DFT results

crystal  symmetry  system  method  remark  result
Br-loss channel forming SnCl⁻ in DEA to gaseous SnClBr  -  -  CCSD(T)//ωB97X-D3(BJ)  not checked against measurements  0 K thermochemical threshold energy 1.97 eV
IrAl  Pm-3m  Va_Al defect  r2SCAN + defect scattering theory  not checked against measurements; may not be converged with the cell's size; spin-orbit coupling would change it  residual resistivity per atomic percent in the dilute limit 7.14 μΩ cm per at.%
second transition state in the aqueous cleavage of the Si-O bond of Si(CH2Cl)(OH)2-OSiH3 (a cluster model of a low-k film or a silane's monolayer) by HF2⁻  -  3 further explicit waters, etchant at 1 mol/L, associative path; at this point: Si-O breaks and H transfer  B3LYP-D4/C-PCM  -  Si–O distance to the leaving group 2.196 Å; unsigned wavenumber of the imaginary mode 99 cm⁻¹
a-InGaZnO4 (cooling rate 3 K/ps)  -  O atom (bonded to 2 In and 2 Zn; 2.86 Å from the defect) at an O vacancy holding one H (charge -1; as H on metal; the missing O was bonded to 2 In, 1 Ga and 1 Zn; nearest metals In at 1.3 Å, In at 2.1 Å, Ga at 2.3 Å, Zn at 2.7 Å and Ga at 3.4 Å)  HSE06 on r2SCAN geometries  such values missed their lab check; a learned potential made the glass; metals trap two of the electrons, and in HSE06 such forms are almost never as stable as charge +1  ¹⁷O QCC (C_Q) 3.31 MHz
bare W(110)  -  reaction HfCp(OMe)3 → Hf(C5H5)(OMe)2* + OMe* (HfCp(OMe)3 = (cyclopentadienyl)trimethoxohafnium) at a full inhibitor layer of acetylacetone (enol) (bound by Hacac → C5H7O2* + ½ H2; 2.7 per nm²), 1.48 nm² cell, gas at 10 Pa  transition-state theory on r2SCAN+rVV10  not checked against measurements; the product can fall back, so it assumes a further step that takes 1 s; with estimated vibrations  log10 of the net rate per site in s⁻¹ at 150 °C, for this reaction in the absence of competing ones -27.0; log10 of the net rate per site in s⁻¹ at 250 °C, for this reaction in the absence of competing ones -23.9; log10 of the net rate per site in s⁻¹ at 350 °C, for this reaction in the absence of competing ones -23.1
gas-phase reaction SiF2(OH)2 → SiF2(OH) + OH  -  -  PBE0-D3(BJ)  -  length of the Si-O bond to the dissociating ligand before dissociation 1.616 Å; total WMBO to the leaving ligand 0.82; relaxed force constant of the bond that breaks 532 N/m; QTAIM charge of the leaving ligand in the reactant -0.81 e; electronic dissociation energy to frozen fragments 568 kJ mol⁻¹
Ruddlesden-Popper Ba2TiO4  -  stress-free, space group Cmcm  r2SCAN+rVV10  not checked against measurements; functionals give different space groups  fractional contribution of oxygen to the valence band edge 0.93; fractional contribution of barium to the valence band edge 0.06; Ti weight at the conduction band minimum (CBM) 0.93; O weight at the conduction band minimum (CBM) 0.05
the reaction C2H5* → C2H4* + H* on Si-terminated NiSi2(111)  -  -  rev-vdW-DF2  -  C–H distance in the transition state, breaking bond 1.99 Å; magnitude of the imaginary vibrational wavenumber at the saddle point, slab kept rigid 441 cm⁻¹; net Bader charge on the adsorbate in the activated complex -0.68 e; E_ZPE(TS) − E_ZPE(IS) -0.18 eV